{"formula": "Si₀.₅Ge₀.₅(100)-(2×1):H with one H bonded to each dimer atom versus amorphous SiO₂ with 4.1 OH per square nanometre", "case": "initial uptake of SiH3Cl with no inhibitor, precursor partial pressure 10 Pa", "xc": "transition-state theory on HSE06-D3(BJ)//r²SCAN+rVV10 (no better than guessing on published processes)", "remark": "r2SCAN+rVV10 missed its lab check on sticking probabilities; first steps on ideal surfaces, not a film's selectivity; one patch of a glass that a learned potential made; the slab has a lower form; this approach missed its lab check on selectivity", "log10 rate ratio of uptake, H-terminated SiGe versus SiO₂, at 400 °C": -4.8, "log10 rate ratio of uptake, H-terminated SiGe versus SiO₂, at 500 °C": -4.0, "log10 rate ratio of uptake, H-terminated SiGe versus SiO₂, at 600 °C": -3.4}